First-principles data

crystal & space group & case & method & remark & result \\
\hline
HfZrSn & Pnma & neutral point defect V$_\text{Sn}$, 24-atom simulation cell, with respect to the elemental phases & HSE06 hybrid DFT & doubtful: it includes the strain energy of another functional's geometry & defect formation energy 3.9 eV \\
TaW$_{3}$S$_{2}$Se$_{6}$ & P3m1 & neutral point defect V$_\text{Se}$ (site 2 of 6), 36-atom supercell & OFR2 & doubtful: the average over energy may be far from the value at the Fermi level itself, and can even change the other way & density of states within about 0.4 eV of the Fermi energy 0.228 states/eV per atom \\
Zr$_{2}$Sn$_{3}$S$_{10}$ & P-3m1 & point defect In$_\text{Sn}$ (site 2 of 2), 1/9 substitution & rVV10 & - & net μ$_{spin}$ per cell 0.943 Bohr magnetons; maximum local spin moment 0.108 Bohr magnetons \\
Ti$_{2}$Ru$_{3}$Sb$_{2}$ & R3m & (11-20) surface plane, thickness t = 6.5 Å & r2SCAN meta-GGA & - & specific surface energy 1.8 J/m^2 \\
Sc$_{2}$SiTe & R-3m & - & DFT (PBEsol) & - & elastic stiffness c13 55.60 GPa; elastic stiffness c33 115.8 GPa; elastic stiffness c44 59.56 GPa; isotropic Poisson ratio (VRH) 0.270; longitudinal wave speed c$_{L}$ in a polycrystal 5.270 km s⁻¹; v$_{t}$ (polycrystal) 2.958 km s⁻¹ \\
Sr2Sc4S5O3 & Amm2 & - & rMS-RPBEl & doubtful: it includes the strain energy of another functional's geometry & formation enthalpy -2.3 eV atom⁻¹ \\
stannite Cu$_{2}$HgSiTe$_{4}$ & I-42m & point defect Pb$_\text{Cu}$, 1/10 substitution & r²SCAN+rVV10 & - & energy of substitution 1.3 eV \\
TaWMoP$_{3}$ & P-6m2 & substitutional vanadium impurity at the molybdenum site, 1/6 substitution & DFT (PBEsol) & - & density of states within about 0.4 eV of the Fermi energy 0.417 states/eV per atom \\